First-principles data

r²SCAN predicts that ScFe₄Be₈ (space group I4/mmm) has a calculated energy gap of 0.00 eV. r2SCAN+rVV10 gives Bi₂RuO₅ (space group P1) a calculated energy gap of 0.12 eV. r²SCAN predicts that TiTaCr (space group Cmcm) has a calculated energy gap of 0.00 eV. HSE gives NbO(AsO₄) (space group P4/n) a calculated energy gap of 5.18 eV. HSE06+D3 predicts that C₂N₄Cl₂ (space group P2₁/c) has a calculated energy gap of 3.00 eV. r2SCAN+U+rVV10 gives NiSn₂O₅ (space group P-1) a calculated energy gap of 1.79 eV. HSE06+D3 gives ScNbF₇ (space group I4/mmm) a calculated energy gap of 4.11 eV. HSE gives Zn₇Be₇Se₁₀S₄ (space group P3) a calculated energy gap of 3.81 eV. GW (G0W0@r2SCAN) gives K₈SrCaW₄ReO₂₀(AsO₄) (space group R3) a calculated energy gap of 5.94 eV. r2SCAN+U predicts that NaFe₅O₈ (space group Cm) has a calculated energy gap of 1.91 eV. r²SCAN gives Na₂NiCoO₄ (space group C2/c) a calculated energy gap of 0.50 eV. HSE gives YB₃O₆ (space group I-42d) a calculated energy gap of 7.37 eV. HSE predicts that Li₅MgSbTe₂ (space group Imm2) has a calculated energy gap of 2.34 eV. r2SCAN+U gives Fe₄Ru₂O₁₁ (space group Cc) a calculated energy gap of 0.49 eV. DD-RSH-CAM with spin-orbit coupling gives alpha-Bi₂O₃ a calculated energy gap of 3.61 eV. As measured, it has a band gap of 2.85 eV (α, monoclinic). HSE06+D3 gives Sn₂MoO₄ (space group P2₁/c) a calculated energy gap of 0.00 eV. r2SCANh predicts that TeO2F2 (space group P21/c) has a calculated energy gap of 3.99 eV. HSE predicts that MgB2O4 (space group Pccn) has a calculated energy gap of 7.70 eV. GW (G0W0@HSE06) predicts that NaBrF₂ (space group R-3m) has a calculated energy gap of 6.11 eV. r2SCAN+rVV10 gives Sn₂SiO₆ (space group P4₂22) a calculated energy gap of 1.69 eV. r²SCAN predicts that Ca₄VO₅ (space group R-3m) has a calculated energy gap of 1.64 eV. r2SCAN+rVV10 predicts that GeV₂O₇ (space group Cmmm) has a calculated energy gap of 0.46 eV. r2SCAN+rVV10 predicts that La₂ZnNiS₅ (space group Pnma) has a calculated energy gap of 0.70 eV. HSE gives MgBeSi (space group F-43m) a calculated energy gap of 0.00 eV. HSE predicts that BiNbO₄ (space group C222₁) has a calculated energy gap of 4.45 eV. When BiNbO4 (phase not stated) is measured, the band gap is 2.6 eV. r2SCAN+U predicts that LiNi₅CoO₈ (space group Immm) has a calculated energy gap of 1.36 eV. r2SCAN+U gives FePdF₄ (space group P-3) a calculated energy gap of 0.00 eV. r²SCAN predicts that LiBa₆Ru₂Nb₈O₃₀ (space group Amm2) has a calculated energy gap of 0.00 eV. HSE gives SrCa2O3 (space group P-3m1) a calculated energy gap of 5.00 eV. HSE predicts that Ca₂AlOsO₆ (space group P2₁/c) has a calculated energy gap of 2.11 eV. BEEF-vdW predicts that Cr₃CoGa₂ (space group P4/mmm) has a calculated energy gap of 0.00 eV. HSE predicts that ThTe₂I₂ (space group C2/m) has a calculated energy gap of 1.43 eV.